Simulation summary

* Y2RuPdZn intermetallic (Imm2), constrained to the Y2RuNiZn lattice: r2SCAN meta-GGA lowest optical phonon at the zone centre (negative if imaginary) 109.4 cm⁻¹
* calcium nickel silver silicide CaNiAgSi2 (F222): r2SCAN meta-GGA calculated band gap 0.00 eV
* vanadium boride VB2 (R-3m): mBEEF density of states within about 0.2 eV of the Fermi level 0.197 states/eV per atom
* Ba4H4At3Br (I4mm): DFT (PBEsol) bulk modulus 25 GPa